Computed values

Calculations on LaPd2Ag3 (P6/mmm) with HSE06 (remark: without LO-TO splitting) yield a highest Γ-point phonon frequency of 237 1/cm.